DFT results

CsBC3BrF9 (space group P2_13) by r2SCAN + SOC -> r2SCAN+SOC band gap 6.55 eV
CaMg5P4 (space group P-3m1) by r2SCAN + SOC -> r2SCAN+SOC band gap 1.67 eV
Rb2Ni2PtSe4 (space group Fmmm) by r2SCAN + SOC -> r2SCAN+SOC band gap 0.85 eV
C16H19N2Sb (space group P-1) by r2SCAN + SOC -> r2SCAN+SOC band gap 2.35 eV
C8H10BLiO10 (space group P-1) by r2SCAN + SOC -> r2SCAN+SOC band gap 3.24 eV
ordered Sr0.75Ca0.25Po (space group Cmmm) by r2SCAN + SOC -> r2SCAN+SOC band gap 1.13 eV
BaWO3(SeO3) (space group P2_1/c) by r2SCAN + SOC -> r2SCAN+SOC band gap 3.94 eV
Cs2LiYBr6 (space group R-3m) by r2SCAN + SOC -> r2SCAN+SOC band gap 4.50 eV [experiment: Cs2LiYBr6 (Fm-3m): band gap 5.7 eV]